formula & system & method & remark & infrared intensity (per cell, field normal to the surface) [km/mol] \\
\hline
α-cristobalite SiO$_2$(101) surface with 4.9 single silanol groups per nm² & band of the O-H stretch of weakly hydrogen-bonded OH bonded to Si (one mode per cell) at the reacting site before the step O-Ru(C5H5)(CO)2* + H2O → O-Ru(OH)(CO)2* + CpH (earlier: RuCpEt(CO)2 binds at O-H and loses Et as C2H6), 1.6 nm² supercell & r2SCAN+rVV10 & not checked against measurements & 59 \\